{"compound": "gaseous CoCp(CO)(N2)", "system": "name: carbonyl(cyclopentadienyl)(dinitrogen)cobalt", "method": "ωB97M-V//ωB97X-D3(BJ)", "remark": "spin-contaminated; the ion is at best metastable", "Co 3d contribution to the orbital occupied by the extra electron at the optimized anion geometry [%]": 87, "Co 4s contribution to the orbital occupied by the extra electron at the optimized anion geometry [%]": 8, "root-mean-square radius of the excess electron's orbital at the optimized anion geometry [Å]": 1.1}
{"compound": "amorphous In-Ga-Zn-O (In:Ga:Zn = 5:1:6)", "system": "Zn atom (bonded to 5 O; to 4 O without the defect; 2.34 Å from the defect) at an O vacancy holding one H (charge -1; as H on metal; the missing O was bonded to 2 In and 2 Zn; nearest metals Zn at 1.8 Å, In at 2.0 Å, Zn at 2.3 Å, In at 2.7 Å and In at 3.7 Å)", "method": "HSE06 on r2SCAN geometries", "remark": "such values missed their lab check; a learned potential made the glass; it may ionize in a larger cell; metals trap two of the electrons, and in HSE06 such forms are almost never as stable as charge +1", "⁶⁷Zn quadrupole coupling constant (C_Q) [MHz]": 33.8}
{"compound": "amorphous InGaZnO4 of low density (4.75 g/cm³)", "system": "O atom (bonded to 3 In and 1 Ga; 2.75 Å from the defect) at an O vacancy holding one H (charge +1; as H on metal; the missing O was bonded to 3 In; nearest metals In at 2.0 Å, In at 2.2 Å, In at 2.3 Å, Ga at 3.2 Å and Zn at 3.6 Å)", "method": "LAK on r2SCAN geometries", "remark": "such values missed their lab check; a learned potential made the glass", "NQCC C_Q for ¹⁷O [MHz]": -0.55}
{"compound": "CH₃ adsorbed on the bare (110) facet of Mo", "system": "coverage 0.89 per nm², intact", "method": "rev-vdW-DF2", "shortest C-Mo bond length between adsorbate and surface [Å]": 2.29}
{"compound": "α-cristobalite SiO2(101) with 4.9 single silanols per nm²", "system": "etch step (*O)2Si(OH)2 + H2O(g) + NH3(g) → (*O)Si(OH)3 + *OH + NH3(g) (H2O breaking the Si-O back bond, with NH3 as the proton's relay; once the site has reacted with 1 H2O), 1.63 nm² cell", "method": "r2SCAN+rVV10", "remark": "this method missed its lab check on barriers; a higher saddle may lie on the way; the saddle covers only a later part of the step", "activation energy from the adsorbed state [eV]": 0.89, "TS energy relative to isolated reactants [eV]": -0.49}
{"compound": "the reaction CH2NH* → CHNH* + H* on Al-terminated θ-CuAl2(001)", "method": "RPBE//rev-vdW-DF2", "remark": "not checked against measurements", "reaction energy relative to isolated adsorbed species, without coadsorbate interactions [eV]": 0.85}
{"compound": "reaction in which aqueous H₂O₂ retains its O–O bond while splitting the Ti–N bond of a Ti(OH)₃-NHTi(OH)₃ cluster mimicking an oxidized titanium nitride surface", "system": "3 further explicit waters, etchant at 1 mol/L, a path on which the metal first binds the new group", "method": "LC-ωPBE-D3(BJ)/SMD//B3LYP-D4", "remark": "this method missed its lab check; includes the metal's uptake of water; the metal may hold too few waters; forms with a further bridge, which can be much lower, were left out", "Gibbs free energy of the fourth transition state (Ti-N bond cleavage) relative to the separated reactants at 25 °C [kJ mol⁻¹]": -6.5, "Gibbs free energy change from the separated reactants to the product complex at 25 °C [kJ mol⁻¹]": -66.2}
{"compound": "bare W(110)", "system": "etch step Cl2(g) → 2 Cl (each on 3 W) (Cl2 breaking its Cl-Cl bond), 1.13 nm² cell", "method": "r2SCAN+rVV10", "ZPE correction to the reaction energy (separated reactants → product) [eV]": 0.04}
{"compound": "single Ta atom on free-standing monolayer 1H-MoTe₂ with a single Mo vacancy", "system": "where it lands, in a periodic sheet of 62 atoms", "method": "r2SCAN+rVV10", "highest occupied level relative to vacuum on the atom side [eV]": -4.72, "LUMO energy referenced to vacuum at the atom-bearing face [eV]": -4.28}
{"compound": "reaction GaF₂Cl(g) + e⁻ → GaF₂⁻(g) + Cl(g)", "method": "PBE0-D3(BJ)//ωB97X-D3(BJ)", "remark": "not checked against measurements", "Eth (thermochemical, 0 K) [eV]": 1.26}
{"compound": "pristine Cu(111)", "system": "reaction Hf(OiPr)4 → Hf(OiPr)3* + OiPr* (Hf(OiPr)4 = tetraisopropoxohafnium) at a full inhibitor layer of acetylacetone (enol) (bound by Hacac → C5H7O2* + ½ H2; 2.7 per nm²), less one molecule per cell,, 1.48 nm² cell", "method": "rev-vdW-DF2//r2SCAN+rVV10", "remark": "not checked against measurements; a product has no bond to the surface, and might desorb; the inhibitors move aside, over an unknown barrier", "energy change of reaction from isolated reactants to adsorbed products [eV]": -1.39}
{"compound": "AlN(101̄0) with each surface Al terminated by one F and each surface N by one H", "system": "etch step *AlF + *NH + HF(g) + HF(g) → *AlF-F + *NH-H + HF(g) (HF splitting its H-F bond over AlF and NH, with a second HF as the proton's relay), 0.93 nm² cell", "method": "HSE06-D3(BJ)//r2SCAN+rVV10", "remark": "not checked against measurements; a better way to the gas may need less", "energy required to desorb the volatile reaction product [eV]": 0.52}
{"compound": "reaction Rh(EtCp)(chd)(g) + 35/2 H2(g) → Rh(s) + 13 CH4(g)", "system": "chd: 1,3-cyclohexadiene", "method": "rev-vdW-DF2", "remark": "this method missed its lab check, putting depositions too far uphill", "electronic energy of reaction [eV]": -13.71, "reaction free energy at 200 °C with each gas at 1 bar [eV]": -8.89, "reaction free energy at 300 °C with each gas at 1 bar [eV]": -8.41, "reaction free energy at 400 °C with each gas at 1 bar [eV]": -7.87}
{"compound": "antipolar orthorhombic (Pbca) ZrO₂ co-doped with 3.12 cat.% Y and 3.12 cat.% Ta", "system": "stress-free, one quasi-random Zr30YTaO64 cell", "method": "LDA", "remark": "not checked against measurements", "shortest axis of the pseudocubic unit cell [Å]": 4.990, "median of the three pseudocubic lattice parameters [Å]": 5.034, "longest pseudocubic lattice constant [Å]": 5.212}
{"compound": "initially bare anatase TiO2(101), after adsorbing 5.2 HCl per nm²", "system": "removal of one surface atom as H2O(g), 1.16 nm² cell", "method": "rev-vdW-DF2//r2SCAN+rVV10", "remark": "not checked against measurements; an upper bound", "removal energy at the easiest site found, with any ligands taken from the surface [eV]": 1.36}
{"compound": "CO adsorbed on the bare (110) facet of Ta", "system": "coverage 0.81 per nm², intact", "method": "vdW-DF2", "shortest C-Ta bond length between adsorbate and surface [Å]": 2.06}
{"compound": "3C-silicon carbide", "system": "N(C), in its lowest form at each charge", "method": "r2SCAN", "remark": "not checked against measurements", "relaxation volume of the defect with charge +1, electron chemical potential at the VBM [Å^3]": -2.7, "trace of the relaxation volume tensor for q = +1, EF at the CBM [Å^3]": -3.1, "dΔE_f/dε for (001) in-plane biaxial strain (positive in tension), q = +1, εF = 0 at the VBM [meV/%]": 52, "strain sensitivity of the charged-state formation energy at the VBM, q = +1, uniaxial tensile stress along [110], signed per unit tensile strain [meV/%]": 27}
{"compound": "W(CO)6 adsorbed on bare Cu2O(111)", "system": "coverage 0.81 per nm², intact", "method": "r2SCAN+rVV10", "remark": "the surface is metastable, as it has a lower form; a bond of the surface opens", "shortest W-Cu bond length between adsorbate and surface [Å]": 2.60, "shortest C-Cu bond length between adsorbate and surface [Å]": 1.97, "shortest O-Cu bond length between adsorbate and surface [Å]": 1.88, "shortest C-O bond length between adsorbate and surface [Å]": 1.33, "largest change in tungsten-carbon bond length on adsorption [Å]": 0.290, "largest change in carbon-oxygen bond length on adsorption [Å]": 0.136}
{"compound": "short-circuited Pt(001)/PbTiO₃(001)/Pt(001) capacitor with a tetragonal P4mm film", "system": "17 cation planes thick, ending in PbO, at -3% biaxial strain, fcc Pt strained to fit the film, abrupt single-domain model, planes counted from the interface that the polarization points away from", "method": "r2SCAN+rVV10", "remark": "not checked against measurements", "DOS at the Fermi level in cation layer 7 [per eV per cation]": 7e-06, "DOS at the Fermi level in cation layer 8 [per eV per cation]": 9.7e-07, "DOS at the Fermi level in cation layer 9 [per eV per cation]": 7.9e-07, "DOS at the Fermi level in cation layer 10 [per eV per cation]": 3.4e-07, "DOS at the Fermi level in cation layer 11 [per eV per cation]": 5.3e-06, "DOS at the Fermi level in cation layer 12 [per eV per cation]": 7.9e-06}
{"compound": "HfZrO4", "space_group": "Pc", "system": "vacancy of Zr next to interstitial H, polar orthorhombic phase, Hf and Zr in alternate (001) planes, charge -1, atom: O with 1 O at 1.49 Å, 1 Zr at 2.14 Å and 2 Hf at 2.22 to 2.80 Å, 2.1 Å from the defect", "method": "r2SCAN", "ground-state partial charge on oxygen from Bader analysis [e]": -0.77, "defect-induced change in the Bader charge on oxygen [e]": 0.55}
{"compound": "amorphous Al₂O₃ with 7.2 OH per nm², carrying the product of O-H* + WF₆ → O-WF₅* + HF", "system": "reaction WF5* + H2 → WHF4* + HF, 1.11 nm² cell, gas at 10 Pa", "method": "transition-state theory on ωB97M-V//r2SCAN+rVV10", "remark": "not checked against measurements; one patch of a glass that a learned potential made; the precursor's own reaction is doubtful; the slab has a lower form", "Arrhenius activation energy Ea with the adsorbed state as initial state, T = 250 °C [eV]": 1.80, "log10 k_fwd (k_fwd in s⁻¹, adsorbed reactant) at 250 °C": -6.4, "log10 of the reverse rate constant in s⁻¹ at 250 °C": 3.1, "Arrhenius-form activation energy for release of the gaseous product from the surface at 250 °C [eV]": 0.72, "decadic logarithm of the rate constant for release of the gaseous product from the surface in s⁻¹ at 250 °C": 8.9, "log10 of the reactive sticking coefficient at 250 °C": -19.4}
{"compound": "coincidence interface of B20 CoSi(001) with Ti-terminated TiN(111)", "system": "matched at 6:15 surface cells, rotated by 0°, TiN strained by 1.5% and -2.4%", "method": "r2SCAN", "remark": "an idealized interface; the interface was relaxed in a higher electronic state", "nearest-neighbour Co–N distance across the interface [Å]": 3.25, "nearest-neighbour Co–Ti distance across the interface [Å]": 2.31, "nearest-neighbour Si–N distance across the interface [Å]": 3.25, "nearest-neighbour Si–Ti distance across the interface [Å]": 2.39}
{"compound": "the reaction H2O* → OH* + H* on Ru(10-15) precovered with 1.8 acac per nm²", "system": "1.69 nm² cell, acac: acetylacetonate", "method": "r2SCAN+rVV10//rev-vdW-DF2", "remark": "not checked against measurements", "reaction energy relative to isolated adsorbed species, without coadsorbate interactions [eV]": -0.55}
{"compound": "a-In-Ga-O (cation ratio In:Ga = 1:5)", "system": "O atom (bonded to 2 In and 1 Ga; to 2 In and 2 Ga without the defect; 2.89 Å from the defect) at interstitial H (charge +1; as a hydroxyl; nearest metals Ga at 2.4 Å, Ga at 2.5 Å, In at 2.7 Å, Ga at 2.8 Å and Ga at 3.0 Å)", "method": "r2SCAN", "remark": "such values missed their lab check; a learned potential made the glass", "NQCC C_Q for ¹⁷O [MHz]": 4.01, "ηQ": 0.30}
{"compound": "dissociative electron ionisation of an isolated AlCl₂(AsH₃) molecule giving neutral AlCl(AsH₃), Cl⁺ and 2 outgoing electrons", "method": "PBE0-D3(BJ)//ωB97X-D3(BJ)", "remark": "not checked against measurements", "Eth (thermochemical, 0 K) [eV]": 16.43}
{"compound": "aqueous-phase [Ta(C₆H₄O₂)₂(OH)(H₂O)₂]", "system": "pentagonal bipyramidal, singlet, ligand bound by 4 phenolic O; ligand, in any protonation state: catecholate", "method": "B3LYP-D4/C-PCM with no outer waters", "length of the O–H bond to the most positive H atom [Å]": 0.972, "vibrational zero-point energy [kJ mol⁻¹]": 623.1, "coordination number of tantalum": 7}
{"compound": "hafnium (Hf)", "space_group": "#194", "system": "Cuᵢ", "method": "PBEsol on r2SCAN geometries", "remark": "not checked against measurements", "E_sol(Cu) vs. bulk Cu [eV]": 2.17}
{"compound": "amorphous WO₃ surface bearing 4.1 OH groups per square nanometer, a model of the native oxide on W metal", "system": "reaction O-H* + MoCl5 → O-MoCl4* + HCl, 1.46 nm² cell, gas at 10 Pa", "method": "transition-state theory on r2SCAN+rVV10", "remark": "not checked against measurements; one patch of a glass that a learned potential made", "Arrhenius-form activation energy for release of the gaseous product from the surface at 250 °C [eV]": 0.31, "log10 of the pre-exponential of the product desorption step in s⁻¹ at 250 °C": 14.9, "decadic logarithm of the rate constant for release of the gaseous product from the surface in s⁻¹ at 250 °C": 11.9}
{"compound": "As₂CuY", "space_group": "#129", "system": "r2SCAN structure", "method": "HSE06", "Sharvin conductance per unit area through the (001) plane [×10¹⁵ S/m²]": 0.0670, "Sharvin conductance per unit area through the (100) plane [×10¹⁵ S/m²]": 0.490, "Sharvin conductance per unit area through the (110) plane [×10¹⁵ S/m²]": 0.421, "Sharvin conductance per unit area through the (101) plane [×10¹⁵ S/m²]": 0.457, "Sharvin conductance per unit area through the (111) plane [×10¹⁵ S/m²]": 0.406}
{"compound": "ruthenium aluminide (RuAl)", "space_group": "#221", "system": "Ta(Ru)", "method": "r2SCAN", "remark": "not checked against measurements", "E_sol(Ta), μ_Ta = E_bulk(Ta), μ_Ru = E_bulk(Ru) [eV]": 0.52}
{"compound": "amorphous Si₃N₄ with 4.3 NH₂ and 4.3 NH per 100 Å² of surface", "system": "reaction N-H* + MoO2Cl2 → N-MoO2Cl* + HCl at a full inhibitor layer of butanoic acid (bound by nPrCOOH + NH2* → C4H7O2* + NH3; 4.3 per nm²), 1.16 nm² cell, gas at 10 Pa", "method": "transition-state theory on optB88-vdW//r2SCAN+rVV10", "remark": "not checked against measurements; its edge-sharing tetrahedra may be unusually reactive; one patch of a glass that a learned potential made; the slab has a lower form; with estimated vibrations", "Arrhenius activation energy Ea with the adsorbed state as initial state, T = 400 °C [eV]": 1.51, "log10 k_fwd (k_fwd in s⁻¹, adsorbed reactant) at 400 °C": 1.9, "log10 of the reverse rate constant in s⁻¹ at 400 °C": 7.4, "Arrhenius-form activation energy for release of the gaseous product from the surface at 400 °C [eV]": 0.50, "decadic logarithm of the rate constant for release of the gaseous product from the surface in s⁻¹ at 400 °C": 11.6, "log10 of the reactive sticking coefficient at 400 °C": -8.3}
{"compound": "gas-phase dissociative ionization e⁻ + BH2(SMe) → BH(SMe) + H⁺ + 2 e⁻", "method": "B2GP-PLYP-D3(BJ)//ωB97X-D3(BJ)", "remark": "not checked against measurements", "Eth (thermochemical, 0 K) [eV]": 17.91}